Compound; Symmetry; System; lab value; Functional; Remark; Result
As2Ga3P; P3m1; neutral point defect P_Ga (site 3 of 6), calculated in a cell of 36 atoms; -; PBEsol; doubtful; "net spin moment of the cell 0.149 μB; largest spin moment on one atom 0.019 μB"
ReSnS2Te2; Imm2; As substituting for Te (3-fold site), 8.33% As; -; PBE; -; density of states within about 0.4 eV of the Fermi level 0.363 states/eV per atom
titanium nitride (TiN); -; (001) surface plane, 4.2 Å thin film; TiN (Fm-3m): work function = 3.74 eV; PBEsol; -; work function 2.67 eV
ordered Ge0.375Si0.625; R3m; point defect Ga_Si (site 4 of 5), 1 out of 20; -; RPBE; -; "calculated widest gap near the Fermi level 0.518 eV; calculated gap between filled and empty levels 0.000 eV"
V2O5; Pnma; neutral O vacancy (site 1 of 4), 28-atom cell; -; PBE; -; largest shift of a host atom 1.335 Å
HfTiC2; R-3m; -; -; r²SCAN; -; density of states within about 0.4 eV of the Fermi level 0.138 states/eV per atom
ordered HfGe0.5Si0.5O4; I-4; neutral point defect V_O (next to 1 Ge), 24-atom simulation cell, with respect to the elemental phases; -; PBEsol; -; formation energy 4.03 eV
ordered In0.5Ga0.5AlO3; R3; -; -; PBEsol; -; "lattice constant a 5.021 Å; lattice constant c 13.34 Å"